Simulation summary

RPBE//r2SCAN+rVV10 run on α-cristobalite SiO2(101) with 4.9 F per nm², etch step (*O)SiF3 + CF2(g) → SiF3-CF2-*O (CF2 inserting into the Si-O back bond; once the site has reacted with 2 HF), 1.63 nm² cell (remark: r2SCAN+rVV10 missed its lab check on barriers) finished: forward barrier from the adsorbed state = 1.04 eV, energy of the transition state with respect to the infinitely separated reactants = 0.97 eV, reverse barrier = 1.48 eV